Computed values

With PET-OMat-S (machine-learned potential), we obtain for a (001)-oriented surface of orthorhombic Ba2Pb [Pnma] (thickness t = 10.6 Å) a surface formation energy of 0.41 J m⁻².
Calculations on a (010)-oriented surface of monoclinic MgBeSe2 [Cm] (thickness t = 3.8 Å) with HISS (remark: doubtful: it includes the strain energy of another functional's geometry) yield a surface formation energy of 0.35 J m⁻².
Calculations on a (100)-oriented surface of tetragonal Sn4GeTe5 [I4] (thickness t = 14.7 Å) with r2SCAN+SOC (remark: doubtful: it includes the strain energy of another functional's geometry) yield a surface formation energy of 0.23 J m⁻².
Calculations on a (11-20)-oriented surface of hexagonal ScPdSi [P-6m2] (thickness t = 10.6 Å) with r2SCAN (remark: doubtful: the cells may differ in a second way, such as a distortion that only some of them made, so their differences needn't come from the stated change) yield a surface formation energy of 1.67 J m⁻².
Calculations on the (11-20) surface of Zr4InSiC2 [P-6m2] (8.3 Å film) with HSE06 (remark: doubtful: it includes the strain energy of another functional's geometry) yield a surface formation energy of 2.06 J m⁻².
Calculations on a (10-11)-oriented surface of rhombohedral La2CuAl6Si4 [R-3m] (thickness t = 7.2 Å) with PBEsol yield a surface formation energy of 1.25 J m⁻².
Calculations on the (11-20) surface of CdZn3Se2Te2 [R3m] (4.2 Å film) with r2SCAN+D4 yield a surface formation energy of 0.35 J m⁻².
With PET-MAD-S 1.6 (machine-learned potential), we obtain for the (110) surface of Cs2NbBr2I4 [C2/m] (13.6 Å film) a surface formation energy of 0.11 J m⁻².
With HISS, we obtain for a (100)-oriented surface of tetragonal Na2PdH4 [I4/mmm] (thickness t = 13.1 Å) (remark: doubtful: it includes the strain energy of another functional's geometry) a surface formation energy of 0.35 J m⁻².
Calculations on the (11-20) surface of Fe2Co2Ni [R3m] (6.2 Å film) with r2SCAN yield a surface formation energy of 2.39 J m⁻².
Calculations on the (10-10) surface of Zr3Ir2PdAl3 [P-62m] (6.2 Å film) with HSE06 (remark: doubtful: it includes the strain energy of another functional's geometry) yield a surface formation energy of 2.29 J m⁻².
With optB88-vdW, we obtain for a (100)-oriented surface of orthorhombic La2Ni2Ga [Cmmm] (thickness t = 5.9 Å) (remark: doubtful: it includes the strain energy of another functional's geometry) a surface formation energy of 1.43 J m⁻².
With rev-vdW-DF2, we obtain for a (101)-oriented surface of tetragonal Rh2Pt [I4/mmm] (thickness t = 10.5 Å) (remark: doubtful: it includes the strain energy of another functional's geometry) a surface formation energy of 2.59 J m⁻².
Calculations on a (100)-oriented surface of tetragonal Hg2SeTe [P-4m2] (thickness t = 6.7 Å) with Stillinger-Weber (force field) yield a surface formation energy of 0.47 J m⁻².
Calculations on a (100)-oriented surface of monoclinic Rh4Co [C2/m] (thickness t = 11.4 Å) with PBEsol yield a surface formation energy of 2.93 J m⁻².
Calculations on a (001)-oriented surface of monoclinic PdAu2Zn6 [C2/m] (thickness t = 7.8 Å) with r2SCAN yield a surface formation energy of 1.08 J m⁻².